Calculations on TaNiSr2O6 in I4/m with r2SCAN (remark: the magnetic order is undecided) yield a highest magnetic moment on any atom of 0.92 μ_B, a net magnetization of 0.10 T and a magnetic energy difference ΔE = E_other − EFM (lowest-energy other order) of 0.0 meV per magnetic atom.

Calculations on Rh3Mn4Te4 in P-43m (double counting: fixed, kelvin: 600) with r²SCAN+DMFT at 600 K with a fixed double counting yield a DMFT magnetic-ion character of the band-edge states (lesser of the two edge values, 0 if there is no gap or a broad band defines it) of 0.00 %.

Calculations on Al4Sb2Te3 in Imm2 with r²SCAN+rVV10 yield an incompressibility of 38 GPa.

With r2SCAN, we obtain for Pt2Ir5Mo in R-3m a ΔHf of -0.16 eV/atom.

With HSE06, we obtain for Fe2TeO6 in P42/mnm a computed lowest direct bandgap of 3.35 eV.

Calculations on the molybdenum dinitride (01-12) surface in R-3m with r²SCAN+rVV10 yield a work function of 3.57 eV.

Calculations on La2TlKSe4 in P2/m with an optimally tuned hybrid with spin-orbit coupling yield a computed band gap of 2.61 eV.

Calculations on Y10RbO10 in I4/mmm with r²SCAN+rVV10 yield a volume per atom of 23.3 A^3/atom.

Calculations on the In3TlP4S16 (110) surface in P-4 with r²SCAN+rVV10 (remark: about 0.3 eV less on a face of like energy) yield a depth of the valence band maximum below the vacuum level in semilocal DFT of 6.75 eV and an electron affinity (semilocal DFT) of 4.88 eV.

With r2SCAN, we obtain for Au5Ta6C4 in P6_3/mmc a G of 91 GPa and a Young's modulus (Y) of 239 GPa.

With r2SCAN, we obtain for titanium diberyllide in P6/mmm a calculated density of 3.21 g/cc, a cohesive energy per atom of 4.26 eV/atom and a N(EF) of 0.586 per eV per atom. As measured, TiBe2 (Fd-3m) has a density of 3.23 g/cm³.

Calculations on AcRhAsO in P4/nmm with PBEsol (remark: the magnetic order is undecided) yield a highest magnetic moment on any atom of 0.15 μ_B, a net magnetization of 0.03 T, a Fermi-level spin polarization magnitude of 15 % and a magnetic energy difference ΔE = E_other − EFM (lowest-energy other order) of 0.0 meV per magnetic atom.